| Formula | Symmetry | System | Theory | Remark | Result |
|---|---|---|---|---|---|
| Rb$_{2}$K$_{4}$SbBi | P$\bar{6}$m2 | Sr-for-Rb substitution (next to 3 Bi and 6 K), 25% Sr-doped | r2SCAN | - | a-axis lattice constant 6.204 Å; c lattice constant 11.01 Å; mean distance between the dopant and its 9 nearest neighbours 3.957 Å; relative change in volume per atom -1.927 % |
| MgPd2Zn5 | C2/m | - | PBEsol | - | volume 14.8 Å3/atom |
| Y$_{2}$Zn$_{2}$Al intermetallic | P4/mbm | (100)-oriented surface, t$_{film}$ = 13.8 Å | HSE12 | doubtful: it includes the strain energy of another functional's geometry | surface energy per unit area 1.24 J/m^2 |
| PtPd$_{2}$Al intermetallic | I4/mcm | (101)-oriented surface, t$_{film}$ = 4.4 Å | r2SCAN | - | WF 5.11 eV |
| FeRu$_{3}$Zn$_{12}$ intermetallic | Amm2 | - | PBEsol | - | volume 13.1 Å3/atom |
| AgCuAu$_{2}$Sn$_{2}$ intermetallic | Cmme | - | vdW-DF3-opt2 | - | density of states within about 0.4 eV of the Fermi energy 0.326 states/eV per atom |
| MgHf$_{2}$Ir$_{3}$ intermetallic | P4/mmm | - | MACE-MPA-0 (machine-learned potential) | doubtful: it relaxed to a cell whose proportions differ from the given one's by over 8% | volume 16.9 Å3/atom |
| ZnReF6 | R-3 | (11-20) surface, 5.2 Å film | vdW-DF-cx+U+SOC | - | magnetization M 0.36 μ_B/atom |
| Li2CaMgCl6 | R3 | Sb substituting for Mg, 1 in 4 | DSH | doubtful | theoretical max. energy gap near E$_{F}$ 3.921 eV |
| TaSn2S2Se4 | P3m1 | neutral Ta vacancy, 36-atom cell | HISS | - | density of states within about 0.4 eV of the Fermi energy 0.143 states/eV per atom |
| Mg6SeS5 | Pm | - | HSE06 | - | enthalpy of formation -1.53 eV/atom |
| RhPt$_{3}$ intermetallic | R$\bar{3}$m | - | vdW-DF-cx | doubtful: it includes the strain energy of another functional's geometry | enthalpy of formation 0.00 eV/atom |
| Mg$_{3}$Au$_{2}$Zn$_{4}$ intermetallic | C2/m | - | r2SCAN | - | a-axis lattice constant 12.80 Å; cell length b 4.270 Å; c lattice constant 6.153 Å |
| CsBiN | C2/m | C substituting for N, 1 in 8 | LDA | doubtful: it includes the strain energy of another functional's geometry | ΔE$_{sub}$ 0.59 eV |
| MgCd2SSe2 | Imm2 | (100) surface, 12.6 Å film | vdW-DF | - | electron affinity (EA) 4.05 eV |
| Ga2Te5 | C2/m | sheet, 1 layer | r2SCAN+D3(BJ) | - | cleavage energy 0.30 J/m^2 |